Computed values

Crystal & Symmetry & Case & Theory & Result \\
\hline
MgZnPbMnO$_{6}$ & R3 & - & r2SCAN+rVV10 & largest single-site spin moment (m$_{max}$) 2.844 μB \\
HfZrV2O8 & P422 & - & DFT-r2SCAN & largest single-site spin moment (m$_{max}$) 0.977 μB \\
VTaO$_{4}$ & P2/c & - & HISS & largest single-site spin moment (m$_{max}$) 1.680 μB \\
Li$_{2}$MnTeO$_{6}$ & R3 & up-up-down spin configuration & GAM & largest single-site spin moment (m$_{max}$) 2.984 μB; energy relative to the ferromagnetically initialized state 11.74 meV per Mn atom \\